Simulation summary

crystal  space group  system  theory  mean atomic volume [Å3/atom]
Al₅P₄As  Imm2, #44  -  PET-OMat-S+D3(BJ) (machine-learned potential)  20.7
La2Zn2I  P-6m2  -  MACE-MPA-0 (machine-learned potential)  29.1
Ca2Rh3P  R-3m  -  GGA-PBEsol  16.3
Pd₃Si₂  R-3m, #166  (0001) plane strained biaxially by -2.4%  GGA-PBEsol  13.6